According to HSE06, a slab model of the (010) surface of Pd8AgZn2 (thickness: approx. 10 Å, indexing: ordered cell, substitution: Pt for outermost Pd) has a DOS within ~0.2 eV of EF of 0.667 states/eV per atom.
According to r2SCAN+rVV10, the neutral V_Cd defect (site 4 of 4) in Cd7Se5Te2 (space group I-4m2, tetragonal) (28-atom simulation cell) has a calculated largest energy gap near the Fermi level of 1.026 eV and a calculated E_LUMO − E_HOMO of 1.026 eV.
According to HSE06, Rh3Co7 (110) (space group Amm2, orthorhombic) (3.9 Å thick) has a net magnetization of 1.80 μB per atom.
At the r2SCAN level, a slab model of the (110) surface of Sc2RuSn (thickness: approx. 9 Å, indexing: ordered cell, substitution: Ni for outermost Ru) shows a DOS within ~0.2 eV of EF of 0.691 states/eV per atom.
According to r2SCAN, Pd substituting for Ir in Ba3IrC3N3 (space group P63/m) (1 in 4) has a unit cell dimension a of 9.302 Å, a c of 5.800 Å, a ⟨dNN⟩ (dopant site, 3-fold coordination) of 1.950 Å and a relative change in volume per atom of 0.874 %.
According to r2SCAN, BaPdAg2In4 (10-10) (space group R-3m, rhombohedral) (4.0 Å thick) has a DOS within ~0.2 eV of EF of 0.640 states/eV per atom.
According to r2SCAN, the neutral Ti_Ge defect in TiIrCoGe (space group I-4m2, tetragonal) (32-atom host supercell, chemical potentials taken from the elemental phases) has a defect formation enthalpy ΔHf of -0.18 eV.
At the LDA level, a slab model of the (001) surface of ZrTiSi (thickness t ≈ 7 Å (ordered-cell indices)) shows a vacuum work function of 3.50 eV.
At the r2SCAN level, the Cl_S defect (site 2 of 2) in a sheet of W3MoS4Te4 (1 of 12 replaced) (remark: doubtful) shows a vacuum work function of 3.95 eV.
According to r2SCAN, Pb substituting for Ba (11-fold site) in Ba2PN3 (space group P-1) (1 in 12) has an energy of substitution of 2.94 eV.
At the PBEsol level, the (001) surface of Au2Cu (space group I4/mmm) (17.2 Å film) shows a γ_surf of 0.99 J/m^2.
According to PBEsol+DMFT, K3NiO2 (space group P4_2/mnm, tetragonal) has a largest persistent d-electron local moment in the paramagnet of 1.035 Bohr magnetons and a largest unscreened (instantaneous) d-shell local moment of 1.190 Bohr magnetons.